compound	system	theory	remark	result
Cr solute at the Σ5(210)[001] STGB in fcc Rh	0.81 nm² per solute atom	DFT (PBEsol)	the same calculation in r2SCAN missed its lab check	energy change on moving the solute from a substitutional site in bulk Rh to the most stable segregation site -0.28 eV
Pd at the Rh/β-Si3N4 coincidence phase boundary, (111) plane of Rh against (0001) plane of β-Si3N4	substitutional on Rh (3.2 Å from the interface plane, one solute per 1.56 nm²), 25:3 commensurate cells, misorientation 30°, Si3N4 strains 2% and 2%	r2SCAN meta-GGA	not checked against measurements; an idealized interface, with no sites tried inside the Si3N4	solute binding energy relative to a substitutional site in bulk Rh, negative if bound -0.06 eV
Ti-doped Rh(111)/bcc Ta(110) coincidence interface	A = 0.75 nm² per solute, coincidence lattice of 6:5 surface meshes, azimuthal rotation 19.5°, Ta strained by -0.4% and -2.4%	r2SCAN meta-GGA	not checked against measurements; an idealized interface, with no sites tried inside the Ta	energy change on moving the solute from a substitutional site in bulk Rh to the most stable segregation site 0.05 eV
Ta at the coincidence interface of Rh(111) with Si-terminated 3C-SiC(111)	substituting on the most compressed Rh site, one solute atom per 0.75 nm², matched at 4:3 surface cells, rotated by 30°, SiC strained by 0.7% and 0.7%	r2SCAN meta-GGA	not checked against measurements; an idealized interface, with no sites tried inside the SiC	solute binding energy relative to a substitutional site in bulk Rh, negative if bound -0.05 eV
Cu at the coherent interface of Rh(111) with Ru(0001)	one solute atom per 0.75 nm², matched at 1:1 surface cells, rotated by 0°, Ru strained by -0.6% and -0.6%	RPBE	not checked against measurements; an idealized interface, with no sites tried inside the Ru	energy change on moving the solute from a substitutional site in bulk Rh to the most stable segregation site -0.05 eV
Cr segregant at the Ti-terminated Rh(111)/TiN(111) coincidence interface	solute on the most open Rh site, one per 1.00 nm², 16:13 cell match, 13.9° rotation, TiN strain -0.4% and -0.4%	r2SCAN meta-GGA	not checked against measurements; an idealized interface, with no sites tried inside the TiN	solute binding energy relative to a substitutional site in bulk Rh, negative if bound 0.90 eV